Task: estimate the r2SCAN+rVV10 result for GaOBr in Pca21.
Answer: hole density-of-states effective mass 3.0 m0, valence band effective density of states Nv at 300 K 1.3e+20 per cm³ and VB1–VB2 splitting 0.06 eV

Q: What does r2SCAN give for trigonal CaSiTeO6 in P312, #149?
A: The elastic constant C11 is 322 GPa, the elastic constant C12 is 127 GPa, the elastic constant C13 is 58.8 GPa, the elastic constant C33 is 148 GPa, the elastic constant C44 is 52.7 GPa and the elastic constant C15 is -19.2 GPa.

Q: What does r2SCAN give for Mn8N in P42/mnm?
A: The formation enthalpy is -0.16 eV atom⁻¹.

Q: What does r2SCAN give for orthorhombic NbPN3 in Amm2, #38?
A: The real part of the dielectric function at 633 nm is 8.9 and the imaginary relative permittivity (2nk) at 633 nm is 3.3.